Compound  System  Functional  Remark  Trap energy above the monoclinic HfO2 valence band, +2/+1 transition [eV]
missing O atom with 2 H atoms added, near the boundary of monoclinic HfO2(001) on amorphous SiO2  0.2 Å into the monoclinic HfO2 from interface 1  TASK  one site in one model; a metastable level in HSE06; a nearby site is lower; a lower state of another sort isn't counted; includes a wider rearrangement of the stack; the same calculation in HSE06 missed its lab check  4.25